- PtHf2S2Te3Se [#8]: r²SCAN+D3(BJ) (remark: doubtful: the cell and its end members may not have kept one structure) excess enthalpy over a mechanical mixture of Cm Hf2PtS2Se4 and Cm Hf2PtS2Te4 51.79 meV/atom